orthorhombic MnCo3Ga2(010) surface (Cmmm, no. 65), t_film = 11.9 Å by HSE06 (remark: doubtful) -> work function 4.56 eV
trigonal HfZrSbAs(11-20) surface (P-3m1, no. 164), t_film = 3.9 Å by PBEsol -> work function 4.64 eV
rhombohedral Zr3NO(0001) surface (R-3, no. 148), t_film = 15.6 Å by HISS -> work function 4.19 eV
hexagonal Y4InSnC2(11-20) surface (P-6m2, no. 187), t_film = 5.4 Å by r2SCAN -> work function 2.92 eV
tetragonal Y4Ag3Zn(110) surface (P4/mmm, no. 123), t_film = 10.1 Å by HSE06 -> work function 3.36 eV
monoclinic Sc2MnC2(010) surface (C2/m, no. 12), t_film = 9.3 Å by PBEsol -> work function 3.78 eV
orthorhombic ScRhAs(001) surface (Pnma, no. 62), t_film = 7.5 Å by r2SCAN -> work function 3.43 eV
tetragonal Y5Bi4S(001) surface (I4/m, no. 87), t_film = 6.1 Å by HSE03 -> work function 3.56 eV